First-principles data

* atomic Cl adsorbed on Mo(110) precovered with 8.0 Cl per nm², 1.12 nm² cell: rev-vdW-DF2 (remark: this method missed its lab check on clean surfaces; the layer rearranges into a higher form than its reference, and a lower one may exist) E_ads (negative if bound) -3.37 eV, coverage-induced change in adsorption energy from the clean surface (positive if weaker) 1.05 eV
* reaction NH3(g) → 3/2 H2(g) + 1/2 N2(g): optB88-vdW//rev-vdW-DF2 (remark: not checked against measurements) electronic energy of reaction 0.77 eV, Gibbs free energy of reaction at 200 °C and 1 bar partial pressure of each gas -0.08 eV, Gibbs free energy of reaction at 300 °C and 1 bar partial pressure of each gas -0.19 eV, Gibbs free energy of reaction at 400 °C and 1 bar partial pressure of each gas -0.31 eV
* elementary step CHCHO* + * → C₂H₂* + O* on Co(0001): RPBE//rev-vdW-DF2 (remark: not checked against measurements) ΔrE for separately adsorbed species -0.93 eV
* CH₂-bridged OSG (SiCOH) with CH₂ at 25% of the bridging sites (modeled as Si₃₂C₁₆O₄₈H₃₂), reaction Si-C + H2O → Si-OH + H-C of one molecule with one Si-C bond, single site chosen for a low-energy transition state: bond length 1.84 Å, Si under attack with 2 O and 2 C neighbors, departing C with 2 H and 2 Si neighbors and angles to the bond of 105°, 113° and 122°: r2SCAN on r2SCAN+rVV10 geometries (remark: the same calculation in r2SCAN+rVV10 missed its lab check on reaction energies; the glass is a bond-switching model) energy of the product minus that of the free molecule plus the empty glass -0.48 eV